First-principles data

Compound & Space group & System & Theory & Remark & Result \\
\hline
a free-standing (100) film of 6 cation layers cut from non-polar orthorhombic (Pbcn) ZrO2 & - & indexed on a 5.0 × 5.6 × 5.2 Å cell, at +3% biaxial strain, bare & r2SCAN on r2SCAN+rVV10 geometries & not checked against measurements; the Pbcn crystal isn't quite a minimum & surface formation energy (mean of both faces, relative to the equally strained crystal) 1.8 J/m²; energy with respect to strain-free monoclinic bulk (P21/c) 703.3 meV per cation; magnitude of the vacuum-level step across the film 0.00 eV \\
NiAl & Pm-3m & (201) surface, unreconstructed, vicinal to Al-ended (100), second lowest-energy edge termination in PBEsol at midway chemical potentials, whose least coordinated atom is Al with 6 neighbours, with 0.5 more Al atoms per period than the crystal and its terraces would have & DFT-PBEsol & not checked against measurements & surface formation energy (chemical potentials midway between the pure elements' limits) 2.6 J/m² \\
isolated slab with 5 metal-atom layers built from bulk P21/c Hf$_{0.5}$Zr$_{0.5}$O$_{2}$ in the (-111) orientation & - & alternate-plane Hf/Zr ordering, 1 O_ads (peroxo) per 44 Å² on each side & one-shot HSE06 on r2SCAN+rVV10 orbitals and geometries & not checked against measurements & surface formation energy (mean of both faces, relative to the crystal and free O2 at 0 K) 1.2 J/m²; energy with respect to the bulk monoclinic (P21/c) phase and isolated O$_{2}$ at 0 K 334.3 meV per cation; chemisorption energy per O from O$_{2}$ as a peroxo species on the bare film (negative when favoured) 0.373 eV; IP − IP_bare (each from the bulk valence band edge and averaged over both faces) 0.20 eV \\
T-phase (P42/nmc) HfO$_{2}$ (112) film with 8 layers of metal ions and vacuum on both sides & - & indexing cell 3.6 Å × 3.6 Å × 5.2 Å, O-to-NH substitution density of 1 per 36 Å² per side & HSE06 on r2SCAN+rVV10 geometries & not checked against measurements; it may have no barrier to the lower form; only metastable & surface formation energy (mean of both faces, relative to the crystal and free NH3 and H2O at 0 K) 2.0 J/m²; excess energy over the bulk monoclinic (P21/c) polymorph and free NH$_{3}$ and H$_{2}$O molecules at 0 K 730.0 meV per cation; formation energy per NH replacing one O of the pristine slab, using NH$_{3}$ and producing H$_{2}$O (negative if favorable) 0.773 eV \\